First-principles data

decomposition of surface-bound CH3OH to surface-bound CH3O and H on Ru(0001) with 5.9 coadsorbed CO per nm², periodic surface cell of 1.02 square nanometres by r2SCAN+rVV10//rev-vdW-DF2 (remark: the same calculation in rev-vdW-DF2 missed its lab check on clean surfaces' barriers; any barrier to entering the layer is left out) => transition-state energy referenced to the vapor-phase reactant -0.17 eV
the reaction IrCp(CO)2* → Ir(CO)2* + (Cp)* on Ir(111) precovered with 1.9 (Cp) per nm², 1.61 nm² cell by optB88-vdW//rev-vdW-DF2 (remark: the same calculation in rev-vdW-DF2 missed its lab check on clean surfaces' barriers; the layer has a lower arrangement that the search missed) => transition-state energy referenced to the vapor-phase reactant -2.43 eV, transition-state energy relative to that on the clean surface, both referenced to the gas phase 0.59 eV